Relaxed structures from a DFT study of these cases:
- a 2-atom Nb cluster on bare GaN(10-10)
- a single Nb adatom on bare GaN(10-10)
- a 3-atom Nb cluster on bare GaN(10-10)
- a 4-atom Nb cluster on bare GaN(10-10)
- a 5-atom Nb cluster on bare GaN(10-10)
- a 6-atom Nb cluster on bare GaN(10-10)

They can include metastable forms and reference structures, such as a clean host or a free molecule. Learned potentials proposed many of the starting structures, and made any amorphous part.

A slab (Ga48N48Nb, net moment 1 μB), relaxed in r2SCAN+rVV10 with the first 48 atoms held:
97
Lattice="10.8451 0 0 -4.9375 9.0948 0 0 0 27.6" pbc="T T F"
N 8.517 0.959 2
N 0.464 2.475 2
N 3.256 3.991 2
N 6.048 5.507 2
N -2.005 7.022 2
N 0.787 8.538 2
Ga 1.319 0.9 2.248
Ga 4.111 2.416 2.248
Ga 6.903 3.932 2.248
Ga -1.15 5.448 2.248
Ga 1.642 6.964 2.248
Ga 4.434 8.479 2.248
Ga 6.825 0.746 2.797
Ga -1.228 2.262 2.797
Ga 1.564 3.778 2.797
Ga 4.356 5.293 2.797
Ga -3.697 6.809 2.797
Ga -0.904 8.325 2.797
N 3.105 0.939 2.882
N 5.898 2.455 2.882
N -2.156 3.97 2.882
N 0.637 5.486 2.882
N 3.429 7.002 2.882
N -4.624 8.518 2.882
N 7.118 0.207 4.729
N -0.935 1.723 4.729
N 1.857 3.238 4.729
N 4.649 4.754 4.729
N -3.404 6.27 4.729
N -0.612 7.786 4.729
Ga -0.011 0.02 4.779
Ga 2.781 1.536 4.779
Ga 5.573 3.052 4.779
Ga -2.48 4.567 4.779
Ga 0.312 6.083 4.779
Ga 3.105 7.599 4.779
N 1.699 0.199 5.649
Ga 8.215 1.514 5.622
N 4.491 1.715 5.649
Ga 0.162 3.03 5.622
N 7.284 3.231 5.649
Ga 2.955 4.546 5.622
N -0.77 4.747 5.649
Ga 5.747 6.062 5.622
N 2.023 6.263 5.649
Ga -2.306 7.578 5.622
N 4.815 7.778 5.649
Ga 0.486 9.093 5.622
Ga 1.41 0.762 7.522
N 8.508 0.968 7.47
Ga 4.174 2.265 7.48
N 0.447 2.466 7.497
Ga 6.995 3.797 7.48
N 3.249 3.982 7.474
Ga -1.084 5.296 7.523
N 6.059 5.507 7.474
Ga 1.695 6.833 7.497
N -1.988 7.031 7.497
Ga 4.514 8.364 7.497
N 0.784 8.55 7.47
Ga 4.316 5.367 8.283
N 3.407 7.041 8.346
Ga 6.825 0.746 8.421
N 3.121 0.977 8.446
Ga 9.572 2.257 8.413
N 5.886 2.475 8.351
Ga 1.539 3.796 8.356
N 8.649 3.978 8.446
N 0.617 5.501 8.403
Ga -3.699 6.841 8.356
Ga -0.876 8.361 8.413
N -4.627 8.542 8.403
Ga 5.512 3.165 10.068
N 7.143 0.16 10.191
N 4.608 4.829 10.163
Ga 0.048 0.006 10.324
N 9.898 1.679 10.283
N 1.878 3.201 10.265
Ga 0.292 6.026 10.324
N 7.46 6.231 10.265
Ga 3.123 7.565 10.253
N -0.569 7.772 10.283
Ga 2.849 1.501 10.359
Ga 8.357 4.491 10.359
Ga 0.078 3.132 10.897
Ga 2.852 4.704 10.881
Ga 5.67 6.233 10.881
Ga -2.346 7.703 10.898
N 1.747 0.197 11.148
N -0.794 4.706 11.149
N 1.999 6.286 11.108
N 4.807 7.811 11.109
N 4.512 1.982 11.263
N 7.048 3.36 11.264
Ga 8.33 1.212 11.409
Ga 0.677 8.831 11.411
Nb 6.076 2.124 12.392

A slab (Ga48N48Nb, net moment 1 μB), relaxed in PBEsol with the first 48 atoms held:
97
Lattice="10.8451 0 0 -4.9375 9.0948 0 0 0 27.6" pbc="T T F"
N 8.517 0.959 2
N 0.464 2.475 2
N 3.256 3.991 2
N 6.048 5.507 2
N -2.005 7.022 2
N 0.787 8.538 2
Ga 1.319 0.9 2.248
Ga 4.111 2.416 2.248
Ga 6.903 3.932 2.248
Ga -1.15 5.448 2.248
Ga 1.642 6.964 2.248
Ga 4.434 8.479 2.248
Ga 6.825 0.746 2.797
Ga -1.228 2.262 2.797
Ga 1.564 3.778 2.797
Ga 4.356 5.293 2.797
Ga -3.697 6.809 2.797
Ga -0.904 8.325 2.797
N 3.105 0.939 2.882
N 5.898 2.455 2.882
N -2.156 3.97 2.882
N 0.637 5.486 2.882
N 3.429 7.002 2.882
N -4.624 8.518 2.882
N 7.118 0.207 4.729
N -0.935 1.723 4.729
N 1.857 3.238 4.729
N 4.649 4.754 4.729
N -3.404 6.27 4.729
N -0.612 7.786 4.729
Ga -0.011 0.02 4.779
Ga 2.781 1.536 4.779
Ga 5.573 3.052 4.779
Ga -2.48 4.567 4.779
Ga 0.312 6.083 4.779
Ga 3.105 7.599 4.779
N 1.699 0.199 5.649
Ga 8.215 1.514 5.622
N 4.491 1.715 5.649
Ga 0.162 3.03 5.622
N 7.284 3.231 5.649
Ga 2.955 4.546 5.622
N -0.77 4.747 5.649
Ga 5.747 6.062 5.622
N 2.023 6.263 5.649
Ga -2.306 7.578 5.622
N 4.815 7.778 5.649
Ga 0.486 9.093 5.622
Ga 1.409 0.762 7.527
N 8.509 0.969 7.473
Ga 4.173 2.265 7.484
N 0.447 2.467 7.501
Ga 6.995 3.797 7.484
N 3.249 3.982 7.478
Ga -1.083 5.296 7.527
N 6.06 5.508 7.478
Ga 1.695 6.833 7.501
N -1.989 7.032 7.501
Ga 4.515 8.364 7.501
N 0.783 8.55 7.473
Ga 4.317 5.366 8.292
Ga 6.827 0.743 8.426
Ga 9.573 2.256 8.423
N 5.888 2.473 8.36
Ga 1.539 3.798 8.366
N 0.616 5.505 8.414
Ga -3.7 6.841 8.366
N 3.408 7.041 8.354
Ga -0.876 8.359 8.423
N -4.629 8.545 8.414
N 3.121 0.976 8.454
N 8.65 3.978 8.454
Ga 5.512 3.165 10.078
N 7.145 0.157 10.196
N 4.608 4.83 10.175
Ga 0.044 0.006 10.338
N 9.893 1.68 10.299
N 1.879 3.2 10.277
Ga 0.294 6.03 10.338
N 7.461 6.23 10.277
Ga 3.124 7.563 10.264
N -0.567 7.777 10.299
Ga 2.847 1.499 10.367
Ga 8.36 4.492 10.367
Ga 0.075 3.137 10.904
Ga 2.851 4.706 10.898
Ga 5.669 6.236 10.898
Ga -2.349 7.709 10.904
N 1.998 6.292 11.136
N 4.804 7.815 11.136
N 1.742 0.203 11.171
N -0.795 4.712 11.171
N 4.505 1.989 11.285
N 7.047 3.368 11.284
Ga 8.319 1.212 11.429
Ga 0.684 8.842 11.429
Nb 6.069 2.139 12.396

A slab (Ga48N48Nb, net moment 1 μB), relaxed in rev-vdW-DF2 with the first 48 atoms held:
97
Lattice="10.8451 0 0 -4.9375 9.0948 0 0 0 27.6" pbc="T T F"
N 8.517 0.959 2
N 0.464 2.475 2
N 3.256 3.991 2
N 6.048 5.507 2
N -2.005 7.022 2
N 0.787 8.538 2
Ga 1.319 0.9 2.248
Ga 4.111 2.416 2.248
Ga 6.903 3.932 2.248
Ga -1.15 5.448 2.248
Ga 1.642 6.964 2.248
Ga 4.434 8.479 2.248
Ga 6.825 0.746 2.797
Ga -1.228 2.262 2.797
Ga 1.564 3.778 2.797
Ga 4.356 5.293 2.797
Ga -3.697 6.809 2.797
Ga -0.904 8.325 2.797
N 3.105 0.939 2.882
N 5.898 2.455 2.882
N -2.156 3.97 2.882
N 0.637 5.486 2.882
N 3.429 7.002 2.882
N -4.624 8.518 2.882
N 7.118 0.207 4.729
N -0.935 1.723 4.729
N 1.857 3.238 4.729
N 4.649 4.754 4.729
N -3.404 6.27 4.729
N -0.612 7.786 4.729
Ga -0.011 0.02 4.779
Ga 2.781 1.536 4.779
Ga 5.573 3.052 4.779
Ga -2.48 4.567 4.779
Ga 0.312 6.083 4.779
Ga 3.105 7.599 4.779
N 1.699 0.199 5.649
Ga 8.215 1.514 5.622
N 4.491 1.715 5.649
Ga 0.162 3.03 5.622
N 7.284 3.231 5.649
Ga 2.955 4.546 5.622
N -0.77 4.747 5.649
Ga 5.747 6.062 5.622
N 2.023 6.263 5.649
Ga -2.306 7.578 5.622
N 4.815 7.778 5.649
Ga 0.486 9.093 5.622
Ga 1.411 0.759 7.546
N 8.506 0.97 7.49
Ga 4.176 2.261 7.503
N 0.447 2.467 7.515
Ga 6.998 3.792 7.503
N 3.249 3.981 7.491
Ga -1.082 5.293 7.546
N 6.06 5.507 7.491
Ga 1.695 6.831 7.518
N -1.989 7.033 7.515
Ga 4.516 8.363 7.518
N 0.784 8.553 7.49
Ga 4.319 5.363 8.324
N 5.888 2.472 8.4
Ga 1.543 3.792 8.399
N 0.617 5.503 8.449
Ga -3.697 6.835 8.399
N 3.407 7.043 8.387
N -4.628 8.543 8.449
Ga 6.83 0.737 8.473
N 3.121 0.977 8.494
Ga 9.576 2.252 8.458
N 8.649 3.979 8.493
Ga -0.874 8.354 8.458
Ga 5.513 3.162 10.128
N 4.606 4.833 10.216
N 7.141 0.165 10.263
N 9.894 1.679 10.342
N 1.879 3.203 10.322
N 7.459 6.232 10.322
Ga 3.124 7.564 10.306
N -0.567 7.776 10.343
Ga 0.051 0.005 10.384
Ga 2.848 1.498 10.422
Ga 8.361 4.49 10.422
Ga 0.292 6.023 10.384
Ga 0.079 3.127 10.99
Ga 2.857 4.699 10.985
Ga 5.672 6.227 10.985
Ga -2.342 7.7 10.99
N 1.744 0.204 11.248
N -0.798 4.713 11.248
N 1.996 6.297 11.204
N 4.801 7.82 11.204
N 4.497 2.01 11.367
N 7.034 3.385 11.366
Ga 8.348 1.183 11.533
Ga 0.692 8.802 11.533
Nb 6.064 2.147 12.474

A slab (Ga48N48Nb2), relaxed in r2SCAN+rVV10 with the first 48 atoms held:
98
Lattice="10.8451 0 0 -4.9375 9.0948 0 0 0 27.6" pbc="T T F"
N 8.517 0.959 2
N 0.464 2.475 2
N 3.256 3.991 2
N 6.048 5.507 2
N -2.005 7.022 2
N 0.787 8.538 2
Ga 1.319 0.9 2.248
Ga 4.111 2.416 2.248
Ga 6.903 3.932 2.248
Ga -1.15 5.448 2.248
Ga 1.642 6.964 2.248
Ga 4.434 8.479 2.248
Ga 6.825 0.746 2.797
Ga -1.228 2.262 2.797
Ga 1.564 3.778 2.797
Ga 4.356 5.293 2.797
Ga -3.697 6.809 2.797
Ga -0.904 8.325 2.797
N 3.105 0.939 2.882
N 5.898 2.455 2.882
N -2.156 3.97 2.882
N 0.637 5.486 2.882
N 3.429 7.002 2.882
N -4.624 8.518 2.882
N 7.118 0.207 4.729
N -0.935 1.723 4.729
N 1.857 3.238 4.729
N 4.649 4.754 4.729
N -3.404 6.27 4.729
N -0.612 7.786 4.729
Ga -0.011 0.02 4.779
Ga 2.781 1.536 4.779
Ga 5.573 3.052 4.779
Ga -2.48 4.567 4.779
Ga 0.312 6.083 4.779
Ga 3.105 7.599 4.779
N 1.699 0.199 5.649
Ga 8.215 1.514 5.622
N 4.491 1.715 5.649
Ga 0.162 3.03 5.622
N 7.284 3.231 5.649
Ga 2.955 4.546 5.622
N -0.77 4.747 5.649
Ga 5.747 6.062 5.622
N 2.023 6.263 5.649
Ga -2.306 7.578 5.622
N 4.815 7.778 5.649
Ga 0.486 9.093 5.622
Ga 1.402 0.757 7.494
N 8.512 0.949 7.475
Ga 4.181 2.27 7.512
N 0.475 2.474 7.475
Ga 6.967 3.797 7.5
N 3.271 4 7.488
Ga -1.073 5.321 7.5
N 6.053 5.514 7.473
Ga 1.726 6.825 7.513
N -2.014 7.023 7.473
Ga 4.509 8.332 7.494
N 0.772 8.531 7.488
Ga 6.796 0.771 8.344
Ga -1.253 2.309 8.311
Ga 1.558 3.816 8.344
N 3.076 0.953 8.43
N 5.878 2.475 8.4
N -2.17 3.997 8.365
Ga 4.38 5.328 8.394
N 0.63 5.514 8.4
Ga -3.7 6.816 8.412
N 3.433 7.035 8.431
Ga -0.947 8.324 8.394
N -4.633 8.534 8.38
Ga -0.016 0.029 10.198
N 7.116 0.178 10.247
N -0.942 1.734 10.187
N 1.882 3.224 10.247
N -3.381 6.229 10.215
Ga 2.809 1.513 10.323
Ga 5.575 3.01 10.324
Ga -2.459 4.53 10.275
N 4.694 4.746 10.258
Ga 0.346 6.059 10.324
Ga 3.109 7.564 10.323
N -0.629 7.744 10.258
Ga 5.32 0.112 10.879
Ga 8.132 1.659 10.862
Ga 0.087 3.179 10.862
Ga 2.916 4.694 10.879
N 7.278 3.238 11.113
N -0.772 4.755 11.113
N 1.563 0.334 11.205
N 4.483 1.702 11.155
N 2.038 6.262 11.155
N 4.777 7.967 11.205
Ga 5.89 5.91 11.323
Ga -2.257 7.376 11.323
Nb 5.303 7.711 13.054
Nb -3.449 8.848 13.055

A slab (Ga48N48Nb2, net moment 2 μB), relaxed in r2SCAN+rVV10 with the first 48 atoms held:
98
Lattice="10.8451 0 0 -4.9375 9.0948 0 0 0 27.6" pbc="T T F"
N 8.517 0.959 2
N 0.464 2.475 2
N 3.256 3.991 2
N 6.048 5.507 2
N -2.005 7.022 2
N 0.787 8.538 2
Ga 1.319 0.9 2.248
Ga 4.111 2.416 2.248
Ga 6.903 3.932 2.248
Ga -1.15 5.448 2.248
Ga 1.642 6.964 2.248
Ga 4.434 8.479 2.248
Ga 6.825 0.746 2.797
Ga -1.228 2.262 2.797
Ga 1.564 3.778 2.797
Ga 4.356 5.293 2.797
Ga -3.697 6.809 2.797
Ga -0.904 8.325 2.797
N 3.105 0.939 2.882
N 5.898 2.455 2.882
N -2.156 3.97 2.882
N 0.637 5.486 2.882
N 3.429 7.002 2.882
N -4.624 8.518 2.882
N 7.118 0.207 4.729
N -0.935 1.723 4.729
N 1.857 3.238 4.729
N 4.649 4.754 4.729
N -3.404 6.27 4.729
N -0.612 7.786 4.729
Ga -0.011 0.02 4.779
Ga 2.781 1.536 4.779
Ga 5.573 3.052 4.779
Ga -2.48 4.567 4.779
Ga 0.312 6.083 4.779
Ga 3.105 7.599 4.779
N 1.699 0.199 5.649
Ga 8.215 1.514 5.622
N 4.491 1.715 5.649
Ga 0.162 3.03 5.622
N 7.284 3.231 5.649
Ga 2.955 4.546 5.622
N -0.77 4.747 5.649
Ga 5.747 6.062 5.622
N 2.023 6.263 5.649
Ga -2.306 7.578 5.622
N 4.815 7.778 5.649
Ga 0.486 9.093 5.622
Ga 1.423 0.767 7.507
N 8.492 0.997 7.504
Ga 4.197 2.288 7.478
N 0.462 2.46 7.488
Ga 6.971 3.803 7.463
N 3.251 3.993 7.49
Ga -1.088 5.31 7.48
N 6.044 5.517 7.47
Ga 1.696 6.805 7.507
N -2.007 7.029 7.489
Ga 4.482 8.389 7.475
N 0.804 8.533 7.486
N 3.162 0.925 8.38
Ga -1.253 2.321 8.408
N 5.879 2.524 8.384
Ga 1.559 3.723 8.44
N 8.639 4.027 8.384
N 0.615 5.434 8.388
Ga 4.344 5.352 8.355
Ga 7.106 6.855 8.355
N 3.414 7.042 8.359
Ga -0.85 8.297 8.435
N 6.192 8.557 8.368
Ga 6.788 0.787 8.458
Ga 0.016 0 10.202
Ga 3.126 1.5 10.234
N -0.855 1.736 10.219
Ga 5.55 3.231 10.179
Ga 8.22 4.698 10.185
Ga 3.09 7.577 10.186
N 7.065 0.141 10.251
N 2.048 3.151 10.291
N 4.641 4.914 10.258
Ga 0.169 5.787 10.252
N 7.314 6.382 10.264
N -0.637 7.586 10.287
Ga 2.867 4.71 10.917
Ga -2.383 7.753 10.918
N 1.751 0.338 11.07
N 7.322 3.181 11.089
N 1.891 6.288 11.07
N 4.721 1.835 11.185
N -0.992 4.605 11.164
N 4.744 7.902 11.178
Ga 5.67 6.199 11.37
Nb 6.574 1.344 11.737
Nb 9.316 2.751 11.651
Ga 1.047 2.187 11.807
Ga 0.745 7.953 11.788
Ga 8.89 0.099 12.442

A slab (Ga48N48Nb2), relaxed in PBEsol with the first 48 atoms held:
98
Lattice="10.8451 0 0 -4.9375 9.0948 0 0 0 27.6" pbc="T T F"
N 8.517 0.959 2
N 0.464 2.475 2
N 3.256 3.991 2
N 6.048 5.507 2
N -2.005 7.022 2
N 0.787 8.538 2
Ga 1.319 0.9 2.248
Ga 4.111 2.416 2.248
Ga 6.903 3.932 2.248
Ga -1.15 5.448 2.248
Ga 1.642 6.964 2.248
Ga 4.434 8.479 2.248
Ga 6.825 0.746 2.797
Ga -1.228 2.262 2.797
Ga 1.564 3.778 2.797
Ga 4.356 5.293 2.797
Ga -3.697 6.809 2.797
Ga -0.904 8.325 2.797
N 3.105 0.939 2.882
N 5.898 2.455 2.882
N -2.156 3.97 2.882
N 0.637 5.486 2.882
N 3.429 7.002 2.882
N -4.624 8.518 2.882
N 7.118 0.207 4.729
N -0.935 1.723 4.729
N 1.857 3.238 4.729
N 4.649 4.754 4.729
N -3.404 6.27 4.729
N -0.612 7.786 4.729
Ga -0.011 0.02 4.779
Ga 2.781 1.536 4.779
Ga 5.573 3.052 4.779
Ga -2.48 4.567 4.779
Ga 0.312 6.083 4.779
Ga 3.105 7.599 4.779
N 1.699 0.199 5.649
Ga 8.215 1.514 5.622
N 4.491 1.715 5.649
Ga 0.162 3.03 5.622
N 7.284 3.231 5.649
Ga 2.955 4.546 5.622
N -0.77 4.747 5.649
Ga 5.747 6.062 5.622
N 2.023 6.263 5.649
Ga -2.306 7.578 5.622
N 4.815 7.778 5.649
Ga 0.486 9.093 5.622
Ga 1.402 0.758 7.498
N 8.511 0.95 7.478
Ga 4.179 2.269 7.52
N 0.475 2.475 7.478
Ga 6.966 3.797 7.504
N 3.27 4.001 7.493
Ga -1.071 5.322 7.504
N 6.051 5.514 7.475
Ga 1.728 6.826 7.52
N -2.013 7.025 7.476
Ga 4.508 8.332 7.498
N 0.771 8.531 7.493
Ga -1.254 2.31 8.317
Ga 6.797 0.771 8.355
N 3.073 0.955 8.447
N 5.878 2.476 8.411
Ga 1.559 3.814 8.355
N -2.171 3.999 8.371
Ga 4.379 5.329 8.403
N 0.629 5.515 8.411
Ga -3.701 6.817 8.412
N 3.433 7.038 8.446
Ga -0.947 8.326 8.403
N -4.634 8.535 8.382
Ga -0.016 0.03 10.204
N -0.945 1.74 10.195
N -3.382 6.23 10.215
N 7.117 0.179 10.262
Ga 2.805 1.509 10.349
Ga 5.572 3.011 10.336
N 1.881 3.224 10.262
Ga -2.459 4.53 10.28
N 4.693 4.749 10.271
Ga 0.347 6.062 10.336
Ga 3.114 7.565 10.348
N -0.632 7.746 10.272
Ga 5.317 0.118 10.888
Ga 8.127 1.668 10.869
Ga 0.082 3.188 10.869
Ga 2.913 4.701 10.888
N 7.273 3.248 11.138
N -0.779 4.765 11.138
N 1.545 0.338 11.237
N 4.481 1.708 11.183
N 2.034 6.268 11.183
N 4.782 7.983 11.235
Ga 5.895 5.916 11.332
Ga -2.265 7.375 11.332
Nb 5.313 7.702 13.069
Nb -3.449 8.83 13.071

A slab (Ga48N48Nb2), relaxed in rev-vdW-DF2 with the first 48 atoms held:
98
Lattice="10.8451 0 0 -4.9375 9.0948 0 0 0 27.6" pbc="T T F"
N 8.517 0.959 2
N 0.464 2.475 2
N 3.256 3.991 2
N 6.048 5.507 2
N -2.005 7.022 2
N 0.787 8.538 2
Ga 1.319 0.9 2.248
Ga 4.111 2.416 2.248
Ga 6.903 3.932 2.248
Ga -1.15 5.448 2.248
Ga 1.642 6.964 2.248
Ga 4.434 8.479 2.248
Ga 6.825 0.746 2.797
Ga -1.228 2.262 2.797
Ga 1.564 3.778 2.797
Ga 4.356 5.293 2.797
Ga -3.697 6.809 2.797
Ga -0.904 8.325 2.797
N 3.105 0.939 2.882
N 5.898 2.455 2.882
N -2.156 3.97 2.882
N 0.637 5.486 2.882
N 3.429 7.002 2.882
N -4.624 8.518 2.882
N 7.118 0.207 4.729
N -0.935 1.723 4.729
N 1.857 3.238 4.729
N 4.649 4.754 4.729
N -3.404 6.27 4.729
N -0.612 7.786 4.729
Ga -0.011 0.02 4.779
Ga 2.781 1.536 4.779
Ga 5.573 3.052 4.779
Ga -2.48 4.567 4.779
Ga 0.312 6.083 4.779
Ga 3.105 7.599 4.779
N 1.699 0.199 5.649
Ga 8.215 1.514 5.622
N 4.491 1.715 5.649
Ga 0.162 3.03 5.622
N 7.284 3.231 5.649
Ga 2.955 4.546 5.622
N -0.77 4.747 5.649
Ga 5.747 6.062 5.622
N 2.023 6.263 5.649
Ga -2.306 7.578 5.622
N 4.815 7.778 5.649
Ga 0.486 9.093 5.622
Ga 1.404 0.755 7.516
N 8.511 0.951 7.492
Ga 4.181 2.266 7.538
N 0.474 2.475 7.492
Ga 6.968 3.794 7.521
N 3.27 4.001 7.507
Ga -1.07 5.319 7.521
N 6.051 5.516 7.492
Ga 1.73 6.823 7.538
N -2.014 7.025 7.492
Ga 4.51 8.328 7.516
N 0.771 8.532 7.507
Ga 6.8 0.766 8.388
Ga -1.251 2.305 8.352
N 5.878 2.476 8.447
Ga 1.56 3.81 8.388
N -2.171 3.999 8.408
Ga 4.381 5.324 8.437
N 0.629 5.515 8.447
Ga -0.944 8.321 8.438
N -4.633 8.535 8.419
N 3.073 0.954 8.483
Ga -3.698 6.812 8.453
N 3.433 7.037 8.483
N -0.943 1.736 10.24
Ga -0.011 0.02 10.254
N 7.119 0.178 10.306
N 1.88 3.222 10.306
Ga -2.459 4.53 10.329
N 4.694 4.751 10.319
N -3.386 6.236 10.275
N -0.633 7.746 10.319
Ga 2.805 1.502 10.399
Ga 5.574 3.008 10.386
Ga 0.349 6.059 10.386
Ga 3.12 7.561 10.399
Ga 5.323 0.109 10.973
Ga 8.134 1.658 10.957
Ga 0.086 3.176 10.957
Ga 2.917 4.69 10.973
N 7.273 3.25 11.21
N -0.78 4.765 11.21
N 1.543 0.339 11.314
N 4.48 1.709 11.254
N 2.034 6.269 11.255
N 4.783 7.985 11.314
Ga 5.897 5.901 11.42
Ga -2.253 7.364 11.42
Nb 5.302 7.708 13.164
Nb -3.444 8.847 13.164

A slab (Ga48N48Nb3, net moment 1 μB), relaxed in r2SCAN+rVV10 with the first 48 atoms held:
99
Lattice="10.8451 0 0 -4.9375 9.0948 0 0 0 27.6" pbc="T T F"
N 8.517 0.959 2
N 0.464 2.475 2
N 3.256 3.991 2
N 6.048 5.507 2
N -2.005 7.022 2
N 0.787 8.538 2
Ga 1.319 0.9 2.248
Ga 4.111 2.416 2.248
Ga 6.903 3.932 2.248
Ga -1.15 5.448 2.248
Ga 1.642 6.964 2.248
Ga 4.434 8.479 2.248
Ga 6.825 0.746 2.797
Ga -1.228 2.262 2.797
Ga 1.564 3.778 2.797
Ga 4.356 5.293 2.797
Ga -3.697 6.809 2.797
Ga -0.904 8.325 2.797
N 3.105 0.939 2.882
N 5.898 2.455 2.882
N -2.156 3.97 2.882
N 0.637 5.486 2.882
N 3.429 7.002 2.882
N -4.624 8.518 2.882
N 7.118 0.207 4.729
N -0.935 1.723 4.729
N 1.857 3.238 4.729
N 4.649 4.754 4.729
N -3.404 6.27 4.729
N -0.612 7.786 4.729
Ga -0.011 0.02 4.779
Ga 2.781 1.536 4.779
Ga 5.573 3.052 4.779
Ga -2.48 4.567 4.779
Ga 0.312 6.083 4.779
Ga 3.105 7.599 4.779
N 1.699 0.199 5.649
Ga 8.215 1.514 5.622
N 4.491 1.715 5.649
Ga 0.162 3.03 5.622
N 7.284 3.231 5.649
Ga 2.955 4.546 5.622
N -0.77 4.747 5.649
Ga 5.747 6.062 5.622
N 2.023 6.263 5.649
Ga -2.306 7.578 5.622
N 4.815 7.778 5.649
Ga 0.486 9.093 5.622
Ga 4.498 8.363 7.447
Ga 1.408 0.779 7.483
N 8.506 0.965 7.483
Ga 4.179 2.26 7.532
N 0.459 2.483 7.487
Ga 6.978 3.781 7.506
N 3.26 3.987 7.498
Ga -1.07 5.329 7.513
N 6.056 5.496 7.462
Ga 1.683 6.82 7.468
N -2.001 7.046 7.492
N 0.796 8.555 7.502
N 3.449 6.975 8.274
N 6.2 8.522 8.345
Ga 6.814 0.808 8.443
Ga 9.563 2.325 8.366
N 5.871 2.49 8.413
Ga 1.55 3.81 8.376
N -2.174 4.023 8.378
Ga 4.408 5.272 8.407
N 0.633 5.531 8.44
Ga 7.13 6.789 8.38
Ga -0.901 8.369 8.412
N 3.054 0.957 8.459
Ga 3.015 7.519 9.994
Ga -0.038 0.124 10.066
N -0.95 1.774 10.212
N 7.419 6.233 10.22
N 7.161 0.175 10.267
N 1.874 3.226 10.299
Ga 8.382 4.527 10.305
N 4.709 4.765 10.303
N -0.615 7.809 10.312
Ga 2.788 1.501 10.397
Ga 5.601 2.987 10.358
Ga 0.311 6.091 10.379
Ga 0.075 3.195 10.917
Ga 2.935 4.682 10.913
Ga -2.407 7.661 10.864
N 7.284 3.264 11.131
N -0.778 4.776 11.148
N 4.652 7.891 11.127
N 1.548 0.146 11.243
Ga 5.41 0.112 11.23
N 4.471 1.704 11.151
N 2.076 6.309 11.167
Ga 8.243 1.682 11.436
Ga 5.909 5.84 11.513
Nb 2.978 8.307 12.428
Nb 5.815 8.346 12.567
Nb 9.084 0.282 14.058

A slab (Ga48N48Nb3, net moment 1 μB), relaxed in r2SCAN+rVV10 with the first 48 atoms held:
99
Lattice="10.8451 0 0 -4.9375 9.0948 0 0 0 27.6" pbc="T T F"
N 8.517 0.959 2
N 0.464 2.475 2
N 3.256 3.991 2
N 6.048 5.507 2
N -2.005 7.022 2
N 0.787 8.538 2
Ga 1.319 0.9 2.248
Ga 4.111 2.416 2.248
Ga 6.903 3.932 2.248
Ga -1.15 5.448 2.248
Ga 1.642 6.964 2.248
Ga 4.434 8.479 2.248
Ga 6.825 0.746 2.797
Ga -1.228 2.262 2.797
Ga 1.564 3.778 2.797
Ga 4.356 5.293 2.797
Ga -3.697 6.809 2.797
Ga -0.904 8.325 2.797
N 3.105 0.939 2.882
N 5.898 2.455 2.882
N -2.156 3.97 2.882
N 0.637 5.486 2.882
N 3.429 7.002 2.882
N -4.624 8.518 2.882
N 7.118 0.207 4.729
N -0.935 1.723 4.729
N 1.857 3.238 4.729
N 4.649 4.754 4.729
N -3.404 6.27 4.729
N -0.612 7.786 4.729
Ga -0.011 0.02 4.779
Ga 2.781 1.536 4.779
Ga 5.573 3.052 4.779
Ga -2.48 4.567 4.779
Ga 0.312 6.083 4.779
Ga 3.105 7.599 4.779
N 1.699 0.199 5.649
Ga 8.215 1.514 5.622
N 4.491 1.715 5.649
Ga 0.162 3.03 5.622
N 7.284 3.231 5.649
Ga 2.955 4.546 5.622
N -0.77 4.747 5.649
Ga 5.747 6.062 5.622
N 2.023 6.263 5.649
Ga -2.306 7.578 5.622
N 4.815 7.778 5.649
Ga 0.486 9.093 5.622
Ga 6.972 3.807 7.448
Ga 1.398 0.783 7.513
N 8.527 0.961 7.468
Ga 4.154 2.276 7.477
N 0.462 2.492 7.488
N 3.251 4.004 7.513
Ga -1.059 5.327 7.477
N 6.039 5.508 7.481
Ga 1.713 6.805 7.529
N -2.009 7.032 7.483
Ga 4.505 8.341 7.506
N 0.793 8.533 7.494
N 5.913 2.437 8.296
N 8.677 3.979 8.324
Ga 7.089 6.886 8.348
Ga 6.873 0.731 8.396
N 3.103 0.982 8.441
Ga 9.612 2.252 8.421
Ga 1.535 3.797 8.425
Ga 4.35 5.348 8.418
N 3.407 7.03 8.412
Ga -0.917 8.358 8.372
N -4.647 8.576 8.374
N 0.589 5.502 8.453
Ga 5.536 2.972 10.044
Ga -2.522 4.699 10.022
N 9.903 1.688 10.234
N -3.442 6.339 10.184
N 7.162 0.203 10.288
N 1.833 3.236 10.323
N 4.699 4.713 10.292
N -0.592 7.768 10.292
Ga 5.91 9.076 10.308
Ga 2.792 1.537 10.383
Ga 0.305 6.029 10.373
Ga 3.132 7.54 10.35
Ga 5.392 0.134 10.907
Ga -2.393 7.729 10.907
Ga 2.915 4.667 11.002
N 1.699 0.219 11.145
N 7.223 3.374 11.076
N 1.999 6.238 11.147
N 4.811 7.797 11.128
N 4.559 1.771 11.188
Ga 0.106 2.993 11.201
N -0.951 4.736 11.199
Ga 5.768 6.204 11.391
Ga 8.372 1.272 11.471
Nb 5.695 3.74 12.531
Nb 8.548 3.747 12.467
Nb 6.885 5.119 13.957
